Computed values

We ran HSE06 hybrid DFT on CsRbGeF6 in P312 and found that its calculated minimum direct band gap is 7.97 eV, its mass per unit volume is 3.29 g cm⁻³ and its E_hull (compound itself excluded from the hull) is 44 meV per atom.